First-principles data

According to PBE, ordered PtGe0.5Si0.5 (Pmc21) has a density of states within about 0.2 eV of the Fermi level of 0.247 states/eV per atom.